When GaAlN2 in P3m1 is calculated with PET-MAD-S 1.6+D3(BJ) (machine-learned potential), the elastic stiffness coefficient c44 is 103.1 GPa, the isotropic Poisson ratio (VRH) is 0.251, the hardness (Vickers, empirical estimate) is 17.86 GPa, the longitudinal wave velocity of the polycrystalline aggregate is 8.616 km/s, the aggregate shear-wave velocity V_S is 4.968 km/s and the Debye temperature Θ_D from the average sound velocity is 742.9 K. We ran PBEsol on trigonal MnVAsP in P3m1 and found that its calculated electronic band gap is 0.0 eV. We ran TPSS on monoclinic ordered AlAs₀.₈₇₅Sb₀.₁₂₅ in Pm ([010] axis strained uniaxially by -1.2%) and found that its harmonic mean of the directional hole effective masses is 0.317 mₑ. We ran LDA on a sheet of Bi2Se2Te and found that its lattice parameter a is 4.169 Å, its mean nearest-neighbour distance is 2.910 Å and its separation of the outermost nuclei along the surface normal is 7.216 Å. When Fe2PtPd in P4/mmm (-2% biaxial strain in the (100) plane) is calculated with optB86b-vdW, the volume is 13 Å³ per atom. We ran MS2 on trigonal ordered MoS₀.₅Se₁.₅ in P3̄m1 (P3̄m1 chemical order, 20% hetero-pairs) (remark: doubtful: it includes the strain energy of another functional's geometry) and found that its relative energy vs. P6̄m2 ordering is -0.969 meV atom⁻¹. When trigonal ordered In₀.₅Ga₀.₅N in P3m1 ([112̄0] axis strained uniaxially by -3%) is calculated with SevenNet-l3i5 (machine-learned potential), the strain energy per atom is 7.036 meV atom⁻¹ and the uniaxial stress (+ tensile, − compressive) is -5.490 GPa. When tetragonal Ru₄Pt₂NiAl₇ in P4mm (pressurized to 2 GPa) is calculated with PBEsol, the volume is 13 Å³ per atom. When orthorhombic BiSbSe₃ in Pnma ([010] axis strained uniaxially by -2%) is calculated with PBE+D3(BJ), the lattice parameter a is 11.64 Å, the b-axis length is 3.972 Å, the c-axis length is 11.54 Å, the mass per unit volume is 7.073 g cm⁻³, the mean nearest-neighbour distance is 2.737 Å and the min. Sb–1NN distance is 2.649 Å. We ran PBE on hexagonal La₂AlAs₃ in P6̄m2 (pressurized to 1.5 GPa) and found that its calculated electronic band gap is 0.0 eV. We ran PBE on trigonal TiSiC₂ in P3m1 (remark: doubtful) and found that its electron effective mass m* is 0.90 mₑ. When rhombohedral Tb₂Fe₁₁Ni₆ in R3̄m is calculated with PBE, the lattice parameter a is 8.390 Å and the c-axis length is 12.32 Å.